α-Pt2Si, (100) surface, 7.9 Å thick | DFT (PBEsol) | nearest-neighbor distance averaged over all atoms: 2.431 Å | height difference between the highest and lowest nuclei in the film: 5.980 Å | separation of the closest pair of atoms: 2.409 Å
rhombohedral KNbO3, Hf_{Nb}, 1/7 substitution | DFT (PBEsol) | cell parameter a: 5.677 Å | c: 6.957 Å | mean distance between the dopant and its 6 nearest neighbours: 2.073 Å | change in cell volume per atom: 0.959 %
trigonal PbSiGe2 (P3m1, #156), neutral Si_{Ge} (next to 1 Pb and 3 Si), relative to the pure elements, supercell of 32 atoms | PET-OMat-S (machine-learned potential) | defect formation energy: 0.26 eV
L12 TaCo3 (Pm-3m, #221), Nb_{Ta}, 1/8 substitution | DFT (PBEsol) | ΔE_sub: 0.28 eV
cubic intermetallic Nb12Al2GaSn (Fm-3, #202) | PET-MAD-S 1.6 (machine-learned potential) | transverse acoustic velocity v_T in polycrystalline form: 2.508 km s⁻¹ | elastic Debye temperature θ_D: 320.7 K
monoclinic titanium niobium chromium carbide TiNb5Cr2C4 (Pm, #6) | DFT (PBEsol) | mean atomic volume: 12.5 Å³ per atom
monoclinic InGaO3 (C2/m), (001) surface, 17.7 Å film | PET-OMat-S (machine-learned potential) | E_surf: 1.30 J/m2
monoclinic Ga2S3, (010) surface, 13.1 Å thick | DFT (PBE) | nearest-neighbor distance averaged over all atoms: 2.270 Å | height difference between the highest and lowest nuclei in the film: 13.01 Å | separation of the closest pair of atoms: 2.192 Å
Ti2CSi (Pmn21), (100) surface, 7.5 Å film | r2SCAN+rVV10 (remark: doubtful: it includes the strain energy of another functional's geometry) | E_surf: 2.28 J/m2
GaAlNP (R3m), (11-20) surface, 7.0 Å film | r2SCAN meta-GGA | VBM depth below vacuum: 4.97 eV
trigonal intermetallic Pt3NiAl6 (P3m1, #156) | DFT (PBEsol) | mean atomic volume: 15.3 Å³ per atom
orthorhombic indium gallium aluminum antimonide InGaAl2Sb4 (P222, #16), Cd_{Al} (6-fold site), 1/8 substitution | MACE-MPA-0 (machine-learned potential) | ΔE_sub: -0.14 eV
tantalum carbide TaC, (001)-oriented film, thickness ≈ 11 Å, Hf substituted for the outermost Ta | optB88-vdW | WF: 3.36 eV
HfSeTe (P3m1) | r2SCAN+rVV10 (remark: doubtful: it includes the strain energy of another functional's geometry) | heat of formation: -1.25 eV atom⁻¹
monoclinic In4Ga2P3As3 (Cm, #8) | DFT (PBE) | heat of formation: -0.25 eV atom⁻¹
hexagonal intermetallic MoRu (P-6m2, #187), Nb_{Mo}, 1/18 substitution | r2SCAN meta-GGA | cell parameter a: 2.757 Å | c: 4.433 Å | mean distance between the dopant and its 12 nearest neighbours: 2.770 Å | change in cell volume per atom: 0.427 %